Y2Mg3Ge2 (P-1) by PBEsol -> mean density of states in a window of roughly ±0.4 eV centred on E$_F$ 0.501 states/eV per atom